Crystal & Functional & Remark & Standard deviation across sites next to voids of the minimum single-hop activation energy for H2 → M–H + OH (q = 0) [eV] & SD of the minimum one-step H2 hopping barrier across sites bordering voids (charge state 0) [eV] \\
\hline
an interstitial H2 molecule in amorphous In-Ga-Zn oxide (In:Ga:Zn = 3:2:1) & DD-PBE0 & a learned potential made the glass; not checked against measurements & 0.16 & 0.44 \\
an interstitial H2 molecule in amorphous InGaZnO4 & r²SCAN & a learned potential made the glass; not checked against measurements & 0.12 & 0.50 \\